Simulation summary

Task: estimate the HSE06 on r2SCAN geometries result for an In atom (neighbours O at 2.05, 2.15, 2.16, 2.26, 2.26 and 2.29 Å; nearest metal Ga at 3.04 Å; 4.52 Å from the defect) at an O vacancy (charge +1; the missing O was bonded to 1 In, 1 Ga and 1 Zn; nearest metals Ga at 1.8 Å, In at 2.1 Å, Zn at 2.7 Å, Zn at 3.0 Å and Ga at 3.4 Å) in non-crystalline InGaZnO$_{4}$ (remark: a learned potential made the glass; this form is never the stable one in HSE06).
Answer: atomic s spin population ρ$_{s}$ in the PAW sphere 0.002 electrons, p component of the local spin magnetization in the PAW sphere 0.000 electrons and d spin density integrated over the atom's PAW sphere 0.000 electrons

Q: What does HSE06 on r2SCAN geometries give for a Ga atom (neighbours O at 1.83, 1.84, 1.85 and 1.91 Å; H at 1.94 Å; nearest metal Zn at 2.90 Å; 1.94 Å from the defect) at interstitial H (charge 0; as H on metal; nearest metals Zn at 1.9 Å, Ga at 1.9 Å, Ga at 2.2 Å, Ga at 2.9 Å and Zn at 2.9 Å) in amorphous ternary oxide containing gallium and zinc in a mole ratio of 5 to 1 (remark: a learned potential made the glass; this form is never the stable one in HSE06)?
A: The atomic s spin population ρ$_{s}$ in the PAW sphere is -0.004 electrons, the p component of the local spin magnetization in the PAW sphere is 0.002 electrons and the d spin density integrated over the atom's PAW sphere is 0.015 electrons.

Task: estimate the HSE06 on r2SCAN geometries result for a Ga atom (neighbours O at 1.81, 1.82, 1.85 and 1.91 Å; nearest metal Zn at 2.97 Å; 4.33 Å from the defect) at an O vacancy (charge +1; the missing O was bonded to 3 Ga; nearest metals Ga at 1.6 Å, Ga at 1.9 Å, Ga at 2.7 Å, Zn at 3.2 Å and Zn at 3.2 Å) in amorphous ternary oxide containing gallium and zinc in a mole ratio of 1 to 1 (remark: a learned potential made the glass; this form is never the stable one in HSE06).
Answer: atomic s spin population ρ$_{s}$ in the PAW sphere 0.001 electrons, p component of the local spin magnetization in the PAW sphere 0.002 electrons and d spin density integrated over the atom's PAW sphere 0.001 electrons

Task: estimate the r2SCAN meta-GGA result for an O atom (neighbours Ga at 1.94 Å (which has 4 O), Ga at 2.00 Å (4 O), Ga at 2.01 Å (4 O); 1.81 Å from the defect) at an O vacancy (charge +1; the missing O was bonded to 3 Ga; nearest metals Ga at 1.8 Å, Ga at 2.0 Å, Ga at 2.2 Å, Zn at 2.9 Å and Ga at 2.9 Å) in amorphous In-Ga-Zn oxide (In:Ga:Zn = 1:4:1) (remark: a learned potential made the glass; it may ionize in a larger cell; this form is never the stable one in HSE06).
Answer: atomic s spin population ρ$_{s}$ in the PAW sphere 0.012 electrons and p component of the local spin magnetization in the PAW sphere 0.027 electrons

Q: What does HSE06 on r2SCAN geometries give for a Zn atom (neighbours O at 1.92, 1.94 and 2.09 Å; H at 1.66 Å; nearest metal Ga at 2.80 Å; 1.66 Å from the defect) at an O vacancy holding one H (charge 0; as H on metal; the missing O was bonded to 2 Ga and 1 Zn; nearest metals Ga at 1.7 Å, Ga at 1.8 Å, Zn at 2.0 Å, Ga at 3.5 Å and Zn at 3.6 Å) in amorphous In-Ga-Zn oxide (In:Ga:Zn = 1:3:2) (remark: a learned potential made the glass; this form is never the stable one in HSE06)?
A: The atomic s spin population ρ$_{s}$ in the PAW sphere is 0.003 electrons, the p component of the local spin magnetization in the PAW sphere is 0.008 electrons and the d spin density integrated over the atom's PAW sphere is 0.013 electrons.

Q: What does LAK on r2SCAN geometries give for an O atom (neighbours Ga at 1.91 Å (which has 4 O), Zn at 2.00 Å (4 O), Zn at 2.03 Å (4 O), In at 2.27 Å (4 O); 2.77 Å from the defect) at an O vacancy (charge +1; the missing O was bonded to 1 In and 2 Zn; nearest metals Zn at 2.0 Å, Zn at 2.3 Å, In at 2.3 Å, Ga at 3.3 Å and Ga at 3.5 Å) in In-Ga-Zn oxide (amorphous, 1:1:2 metal atomic ratio) (remark: a learned potential made the glass; it may ionize in a larger cell; this form is never the stable one in HSE06)?
A: The atomic s spin population ρ$_{s}$ in the PAW sphere is 0.011 electrons and the p component of the local spin magnetization in the PAW sphere is 0.035 electrons.

Task: estimate the HSE06 on r2SCAN geometries result for an O atom (neighbours Ga at 1.88 Å (which has 4 O), Ga at 1.89 Å (3 O), Ga at 1.92 Å (4 O); 2.89 Å from the defect) at an O vacancy (charge +1; the missing O was bonded to 3 Ga; nearest metals Ga at 1.8 Å, Ga at 1.8 Å, Ga at 1.9 Å, Ga at 3.4 Å and Ga at 3.5 Å) in non-crystalline Ga$_{2}$O$_{3}$ (remark: a learned potential made the glass; this form is never the stable one in HSE06).
Answer: atomic s spin population ρ$_{s}$ in the PAW sphere 0.007 electrons and p component of the local spin magnetization in the PAW sphere 0.058 electrons